r2SCAN+rVV10 run on Ba₂AgO₄ (I4/mmm, No. 139), (0 0 1) facet, 12.9 Å thick layer (remark: doubtful: it includes the strain energy of another functional's geometry) finished: surface energy γ = 0.7 J m⁻²
rMS-RPBEl run on Sc₆AgTe₂ (P6̄2m, No. 189), (101̄0) facet, 20.2 Å thick layer finished: work function Φ = 3.3 eV